First-principles data

La2Mg4CoPd [Amm2, #38]
functional: r²SCAN
magnetization M: 0.2 μ_B/atom

Cr(PO4)F [C2/c]
functional: r²SCAN+U
magnetization M: 0.3 μ_B/atom

Rb3(O2)2F [Immm, #71]
functional: r²SCAN
magnetization M: 0.2 μ_B/atom

saltonseaite (K3NaMnCl6) [R-3c]
functional: r²SCAN+U+rVV10
magnetization M: 0.0 μ_B/atom

K2FeMo2O8·2H2O [P-1]
functional: r²SCAN+U
magnetization M: 0.2 μ_B/atom

YTi2Fe9 [R-3m, #166]
functional: r²SCAN
magnetization M: 1.5 μ_B/atom

Rb2PuI4Br2 [C2/m, #12]
functional: r²SCAN+U
magnetization M: 0.0 μ_B/atom

V5Se2S2 [C2/m, #12]
functional: r²SCAN
magnetization M: 0.0 μ_B/atom

V4Mn5Si [P4/mmm, #123]
functional: r²SCAN
magnetization M: 0.4 μ_B/atom

CePd2Zn3 [P6/mmm, #191]
functional: r²SCAN
magnetization M: 0.2 μ_B/atom

PbFe3(PO4)(SO4)(OH)6 [R3m]
functional: r²SCAN+U
magnetization M: 0.0 μ_B/atom

Rb3NaMn2Cl8 [P-3m1, #164]
functional: r²SCAN+U+rVV10
magnetization M: 0.0 μ_B/atom